First-principles data

ZrS2Br2 in P-1; r2SCAN+D3(BJ)-ATM; hole conductivity effective mass (directional harmonic mean): 1.719 m_0
InGaSe3 in P21/m, two-dimensional structure, 4 layers; rVV10; hole conductivity effective mass (directional harmonic mean): 0.413 m_0
NaLiZnTe2 in P3m1; mBJ; hole conductivity effective mass (directional harmonic mean): 0.629 m_0
Ra2AsI in R-3m; r²SCAN (remark: doubtful); hole conductivity effective mass (directional harmonic mean): 1.426 m_0
In2SiS2Se in P-1; r2SCAN-L; hole conductivity effective mass (directional harmonic mean): 0.855 m_0
CdMg2S2Se in Cm; AK13; hole conductivity effective mass (directional harmonic mean): 0.677 m_0
Be4SO3 in Imma; MVS; hole conductivity effective mass (directional harmonic mean): 0.808 m_0; median optical transition energy: 11.31 eV
RbKSrCr2O8 in R3m; SOGGA (remark: doubtful); hole conductivity effective mass (directional harmonic mean): 2.608 m_0